With r2SCAN + SOC, we obtain for Sr3LaP3 (space group P213) a undoped carriers of each sign (900 K) of 2e+16 per cm³.
With r2SCAN+rVV10, we obtain for Cu2HgS2SnTe2 (space group No. 42) (at a temperature of 300 K) a frequency below which heat is carried in 100 nm grains (50%) of 41 cm-1 and a frequency below which heat is carried in 100 nm grains (90%) of 97 cm-1.
Calculations on BaU2O7 (barium diuranate) (space group No. 141) with r2SCAN yield an energy of formation of -3.4 eV/atom. Experiment gives it a formation enthalpy of -3237.2 kJ/mol (298.15 K, solution calorimetry).
With r2SCAN, we obtain for LaO6SbZr (space group No. 149) (at a temperature of 600 K) a lattice thermal conductivity of 2.7 W/(m K), an isotopically pure lattice thermal conductivity of 2.7 W/(m K), a lattice thermal conductivity in 100 nm grains of 2.3 W/(m K), a lattice thermal diffusivity of 1.0 mm²/s, an isochoric heat capacity of 2.65 MJ/(m³ K) and a heat capacity weighted anharmonic linewidth percent of frequency of 3.4.
Calculations on hole transport in BiO2 (dibismuth tetroxide) (space group No. 15) with r2SCAN + SOC yield a Seebeck coefficient at 300 K (doping 1e+18 per cm³) of 747 μV/K, a Seebeck coefficient at 300 K (doping 1e+19 per cm³) of 549 μV/K, a Seebeck coefficient at 300 K (doping 1e+20 per cm³) of 352 μV/K and a Seebeck coefficient at 300 K (doping 1e+21 per cm³) of 162 μV/K.
With r2SCAN+rVV10, we obtain for LaAgTe2 (space group P21/c) a rms displacement along one axis at 0 K (Ag) of 0.048 Å, a rms displacement along one axis at 0 K (La) of 0.039 Å and a rms displacement along one axis at 0 K (Te) of 0.040 Å.
Calculations on LiO4PRb2 (space group No. 36) with r2SCAN yield an energy above hull of 0.0 meV/atom, a cohesive energy of 4.68 eV/atom and a density of 3.64 g/cm³.
Calculations on F2Ge2Ho3LiO8 (space group No. 15) with r2SCAN yield a rms displacement along one axis at 298 K (Li) of 0.172 Å, a rms displacement along one axis at 298 K (Ho) of 0.065 Å, a rms displacement along one axis at 298 K (Ge) of 0.064 Å, a rms displacement along one axis at 298 K (O) of 0.082 Å and a rms displacement along one axis at 298 K (F) of 0.110 Å.
With r2SCAN+rVV10, we obtain for InMo3Se3 (space group P63/m) a volume of 22 Å³/atom.
Calculations on CrNb3O24P6 (space group No. 146) with r2SCAN+U (remark: without LO-TO splitting) yield a top optical phonon of 1294 cm-1.
Calculations on Ti3AlC2 (space group P63/mmc) with r2SCAN + SOC (remark: The undoped crystal's own electrons and holes change the coefficient by 10 μV/K or more up to 10²¹ per cm³ at 300 K, up to 10²¹ at 600 K and up to 10²¹ at 900 K, and the second set's often at heavier doping and lower temperature too. Those values hang on the overlap, and on giving electrons and holes the same relaxation time. r2SCAN can close a real gap. HSE06 gives these bands no gap) yield a undoped Seebeck coefficient (300 K) of 12 μV/K, a undoped Seebeck coefficient (600 K) of 18 μV/K and a undoped Seebeck coefficient (900 K) of 22 μV/K.
Calculations on Au3Ge4Sr2Zn (space group No. 115) with r2SCAN yield a highest phonon energy of 26 meV.
Calculations on BaVO2(AsO4) (space group P21/c) (at 600 K) with r2SCAN yield a lattice thermal conductivity within one 100 nm grain (a) of 0.72 W/(m K), a lattice thermal conductivity within one 100 nm grain (b) of 1.1 W/(m K) and a lattice thermal conductivity within one 100 nm grain (c) of 1.2 W/(m K).
Calculations on P-copper tungsten sulfide (at a temperature of 300 K) with r2SCAN+rVV10 yield a median free path (heat carriers) of 54 nm, a median speed (heat carriers) of 2.3 km/s and a median lifetime (heat carriers) of 23 ps.
With r2SCAN, we obtain for the 4f core orbital of bismuth in tetragonal strontium bismuth tantalum oxide (reference: bismuth, in space group 166) a binding energy from the valence band top of 157.73 eV, a binding energy shift of 0.73 eV, an initial state part of the shift of -0.49 eV and a screening part of the shift of 1.22 eV.
Calculations on Mg2N4PSc (space group No. 31) with r2SCAN (remark: without LO-TO splitting) yield a top optical phonon of 897 cm-1.
With r2SCAN and r2SCAN+rVV10, we obtain for ordered Mg0.5Hg0.5Te (space group No. 31) a static permittivity of 13.
Calculations on GeSc4Te4 (space group No. 12) (at a temperature of 600 K) with r2SCAN+rVV10 yield a lattice thermal conductivity (a) of 2.2 W/(m K), a lattice thermal conductivity (b) of 3.4 W/(m K) and a lattice thermal conductivity (c) of 2.2 W/(m K).
Calculations on electrons in PdB2O4 (space group I-42d) with HSE06 + SOC yield a Seebeck coefficient at 600 K (doping 1e+18 per cm³) of -644 μV/K, a Seebeck coefficient at 600 K (doping 1e+19 per cm³) of -446 μV/K, a Seebeck coefficient at 600 K (doping 1e+20 per cm³) of -253 μV/K and a Seebeck coefficient at 600 K (doping 1e+21 per cm³) of -87 μV/K.
Calculations on CoLaSi3 (space group No. 107) with r2SCAN yield a resistivity rise at 300 K of 0.40 % per K, a resistivity at 77 K of 2.8 μΩ cm, a resistivity of 8nm wire along best of three axes at 300 K of 44 μΩ cm, a current weighted mean free path at 300 K of 7.0 nm, a Drude lifetime at 300 K of 12 fs and an electronic thermal conductivity by Wiedemann Franz at 300 K of 26 W/(m K).
Calculations on holes in GaF2 (space group C2/c) with HSE06 + SOC yield a Seebeck coefficient at 900 K (doping 1e+18 per cm³) of 722 μV/K, a Seebeck coefficient at 900 K (doping 1e+19 per cm³) of 524 μV/K, a Seebeck coefficient at 900 K (doping 1e+20 per cm³) of 327 μV/K and a Seebeck coefficient at 900 K (doping 1e+21 per cm³) of 136 μV/K.
With r2SCAN+rVV10, we obtain for GdIS (space group No. 59) a mean on site force constant (Gd) of 132 N/m, a mean on site force constant (S) of 109 N/m and a mean on site force constant (I) of 52 N/m.
With r2SCAN + SOC, we obtain for hole transport in Cd3SeTe2 (space group No. 9) (remark: The undoped crystal's own electrons and holes change the coefficient by 10 μV/K or more up to 10¹⁸ per cm³ at 900 K, and the second set's often at heavier doping and lower temperature too. Those values hang on the gap, and on giving electrons and holes the same relaxation time. r2SCAN usually makes a gap too narrow. HSE06 gives these bands a gap of 1.23 eV) a Seebeck coefficient at 600 K (doping 1e+18 per cm³) of 582 μV/K, a Seebeck coefficient at 600 K (doping 1e+19 per cm³) of 386 μV/K, a Seebeck coefficient at 600 K (doping 1e+20 per cm³) of 201 μV/K and a Seebeck coefficient at 600 K (doping 1e+21 per cm³) of 69 μV/K.
Calculations on Y2AgAuSe4 (space group P-6m2) with r2SCAN and r2SCAN+rVV10 (remark: has imaginary modes) yield a highest polar longitudinal frequency of 277 cm-1.